Calculated properties

1. germanium at the Σ13 (320)[001] symmetric tilt boundary of face-centered cubic Cu, solute swapped for a Cu atom 1.7 Å from the plane of the boundary, one per 0.69 nm² of boundary area: r2SCAN (remark: this method missed its lab check) energy change on moving the solute from a substitutional site in bulk Cu to the segregation site -0.18 eV